Calculated properties

PBEsol gives orthorhombic HfZr<sub>3</sub>CN<sub>3</sub> (Amm2, No. 38) a volume of 11.9 Å^3/atom.